* Nb2WMo3 in No. 65, (010) facet, 20.2 Å thick layer: HISS WF 4.72 eV